DFT results

Within DFT (PBE), cubic NiGeSe (P2<sub>1</sub>3, no. 198) is found to have a net spin moment of 0.00 μ_B/atom.